DFT results

Task: estimate the rev-vdW-DF2 result for Ir(hfac)(CO)2 adsorbed on Ir(111) precovered with 5.6 NH per nm² (1.61 nm² cell, hfac: hexafluoroacetylacetonate) (remark: this method missed its lab check on clean surfaces; the layer rearranges into a lower form than its reference; the layer has a lower arrangement that the search missed; the search may have missed a lower arrangement of the layer).
Answer: Ead (negative = bound) -2.74 eV

Task: estimate the r2SCAN+rVV10 result for WF₆ adsorbed on hydroxylated α-Al₂O₃(0001), with 5.1 terminal OH and 5.1 bridging OH per nm² (not dissociated, surface concentration 0.73E14 cm-2) (remark: not checked against measurements; at best metastable, as a reacted form is lower in r2SCAN+rVV10).
Answer: energy of adsorption, negative when adsorption is favorable -1.13 eV